Relaxed structures from a DFT study of a free-standing 0.46 nm diameter [110] nanowire of Ni (Fm-3m); 4 atoms per repeat

They can include metastable forms, forms that only their symmetry keeps from distorting, and reference structures, such as a clean host or a free molecule. Many lattices were held, and may come from another functional.

A wire (4 Ni atoms, net moment 3.3 μB), relaxed in PBEsol:
4
Lattice="2.4478 0 0 0 14.5 0 0 -7.25 12.5574" pbc="T F F"
Ni 1.224 2.273 5.322
Ni 0 4.282 5.35
Ni 0 2.968 7.207
Ni 1.224 4.977 7.235
